| Formula | Symmetry | System | Functional | Remark | Result |
|---|---|---|---|---|---|
| MnFe<sub>6</sub> | C2/m | +3% uniaxial deformation along [010], cell otherwise fixed | HSE06 | not the ground state; doubtful: it relaxed to a cell whose proportions differ from the given one's by over 8% | calculated VBM–CBM gap 0.00 eV |
| Ag<sub>4</sub>Pb | R-3m | - | PBEsol | - | bulk modulus 85 GPa |
| NaFeP | P4/nmm | - | LDA | - | mean density of states in a window of roughly ±0.2 eV centred on E<sub>F</sub> 0.401 states/eV per atom |
| BeZnTe<sub>2</sub> | P-4m2 | -0.75% isotropic strain within the (001) plane | HSE06@PBE | - | calculated VBM–CBM gap 2.29 eV |
| C6H6IP | P21/m | - | HSE06+D3 | - | calculated lowest direct band-gap energy E<sub>dir</sub> 3.843 eV |
| Zr<sub>2</sub>Sn | I4/mcm | - | revTPSS | doubtful: it includes the strain energy of another functional's geometry | E<sub>f</sub> -0.56 eV per atom |
| Nb<sub>3</sub>Fe<sub>2</sub>Au | P4/mmm | - | PBEsol | - | atomic volume 14.9 A^3/atom |
| VCoSb | F-43m | spins parallel | rVV10 | - | atomic volume 16.8 A^3/atom |